DFT results

According to DFT-r2SCAN, Al<sub>4</sub>ThC<sub>4</sub> (#87) has a formation energy from the elements of -0.33 eV per atom.
At the DFT-HSE06 level, AlLuO<sub>3</sub> perovskite shows a calculated electronic band gap of 7.74 eV.
In experiments on VLuO4 (zircon-type, I41/amd), the density is 6.266 g/cm³ (single crystal, 296 K, X-ray density, single-crystal X-ray diffraction). At the DFT-PBEsol level, scheelite VLuO<sub>4</sub> shows a density ρ of 7.17 g/cc and an energy relative to competing phases of 22 meV per atom.
According to DFT-r2SCAN, tetragonal Pb<sub>3</sub>O<sub>4</sub> (remark: no self-trapped carrier was found) has a self-trapped hole (STH) binding energy of 0.00 eV.
At the DFT-r2SCAN level, a (210)-oriented surface of BeMgSi<sub>2</sub>N<sub>4</sub> (#7) shows a surface energy per unit area of 2.25 J/m^2.
According to DFT-r2SCAN, Ta<sub>3</sub>TiC<sub>4</sub> (#221) has a bulk modulus B of 323 GPa.
According to DFT-r2SCAN, a (011)-oriented surface of RhNi<sub>6</sub>Zr<sub>2</sub> (#12) has a surface energy per unit area of 2.31 J/m^2.
At the DFT-r2SCAN level, Lu2C (P-3m1) shows a formation energy from the elements of -0.44 eV per atom.
At the DFT-r2SCAN level, Ag<sub>3</sub>SiO<sub>4</sub> (#15) shows a mean atomic volume of 13.4 Å3/atom.
According to DFT-r2SCAN, IrBa<sub>3</sub>O<sub>6</sub> (#167) has a density ρ of 6.54 g/cc, an energy relative to competing phases of -10 meV per atom and a cohesive energy per atom of 5.26 eV per atom.
At the DFT-HSE06 level, LiRbO (#129) shows a total magnetic moment per atom of 0.00 Bohr magnetons per atom.
According to DFT-HSE06, K<sub>10</sub>H(CH<sub>3</sub>)(CN<sub>2</sub>)<sub>4</sub> (#2) has a calculated electronic band gap of 4.68 eV.